orthorhombic TiVRu<sub>4</sub>Ni<sub>2</sub> [Cmmm] by PET-OMat-S (machine-learned potential) -> energy of mixing from VRu2Ni and TiRu2Ni in the P4/mmm structure -2.902 meV/atom